| Compound | Space group | Case | Theory | Mean isomer shift against Ir metal [mm/s] |
|---|---|---|---|---|
| La2Ir4AlGe3 | P-4m2 | 193Ir Mössbauer spectrum | r²SCAN | 0.27 |
| V2Rh3Ir3 | Amm2 | 193Ir Mössbauer spectrum | r²SCAN | 0.98 |
| Ba2Ir3Al9 | Cmcm | 193Ir Mössbauer spectrum | r²SCAN | 0.31 |
| Sc6Ir5Pt | Cmmm | 193Ir Mössbauer spectrum | r²SCAN | 1.20 |
| Ir3PdSn4 | P2/m | 193Ir Mössbauer spectrum | r²SCAN | -0.22 |
| Ti5Ir4Zn | P4/mmm | 193Ir Mössbauer spectrum | r²SCAN | 1.51 |
| Sr3Ir4Zn2 | C2/m | 193Ir Mössbauer spectrum | r²SCAN | 1.42 |
| V3Ir5 | Cmmm | 193Ir Mössbauer spectrum | r²SCAN | 0.93 |
| YIr5Si2 | Immm | 193Ir Mössbauer spectrum | r²SCAN | 0.04 |
| La5Ir19P12 | P-62m | 193Ir Mössbauer spectrum | r²SCAN | -0.91 |
| Sc5Ir4Ag | P4/mmm | 193Ir Mössbauer spectrum | r²SCAN | 1.25 |
| CrIr5 | Cmmm | 193Ir Mössbauer spectrum | r²SCAN | 0.42 |
| Sc5TaIr6 | Immm | 193Ir Mössbauer spectrum | r²SCAN | 1.21 |
| Mg10Ir19B16 | I-43m | 193Ir Mössbauer spectrum | r²SCAN | 0.37 |
| Cr6RuIr5 | Immm | 193Ir Mössbauer spectrum | r²SCAN | 1.22 |
| La3Rh2Ir7 | R-3m | 193Ir Mössbauer spectrum | r²SCAN | 1.17 |
| La5Ir6In11 | Cmmm | 193Ir Mössbauer spectrum | r²SCAN | 0.27 |
| NbVIr2Ge2 | Pm | 193Ir Mössbauer spectrum | r²SCAN | 1.31 |
| Ta2Rh3Ir3 | Pmmm | 193Ir Mössbauer spectrum | r²SCAN | 0.75 |
| Ca2NiIr4Ge3 | P-4m2 | 193Ir Mössbauer spectrum | r²SCAN | 0.16 |
| Mg2Zr2Ir3 | R-3m | 193Ir Mössbauer spectrum | r²SCAN | 1.23 |
| ordered CeIr2Ge0.5Si1.5 | P-4m2 | 193Ir Mössbauer spectrum | r²SCAN | 0.57 |
| CrFe2Ir9 | P4/mmm | 193Ir Mössbauer spectrum | r²SCAN | 0.47 |
| MnIr5 | Amm2 | 193Ir Mössbauer spectrum | r²SCAN | 0.17 |
| Sr2Ir4GeSb3 | P-4m2 | 193Ir Mössbauer spectrum | r²SCAN | -0.51 |
| Y3MgIr3Zn2 | Amm2 | 193Ir Mössbauer spectrum | r²SCAN | 1.89 |
| YMgZr2Ir4 | R-3m | 193Ir Mössbauer spectrum | r²SCAN | 1.09 |
| La2MgIr4Sn3 | P-4m2 | 193Ir Mössbauer spectrum | r²SCAN | -0.02 |
| V2CoIrSi2 | Pm | 193Ir Mössbauer spectrum | r²SCAN | 1.96 |
| UIr2Ge2 | P4/nmm | 193Ir Mössbauer spectrum | r²SCAN | 0.15 |
| Nb4Ir5Al | P4/mmm | 193Ir Mössbauer spectrum | r²SCAN | 0.86 |
| ErIrSn | P-62m | 193Ir Mössbauer spectrum | r²SCAN | 0.69 |